First-principles data

Bi4Ge3O12 (I-43d), Ni on Ge's site by r2SCAN with HSE06 band edges (remark: further charges may be stable) → zero-phonon line for hole capture in charge state -2 2.56 eV, relaxation energy for hole capture in charge state -2 0.94 eV, average vibrational quantum for hole capture by a center of charge -2 53 meV, lower-bound estimate of the Huang–Rhys parameter S for hole trapping in charge state -2 17.7, classical energy barrier for hole capture by multiphonon emission at charge -2 0.69 eV, vertical emission energy for radiative hole capture by the -2 state 1.61 eV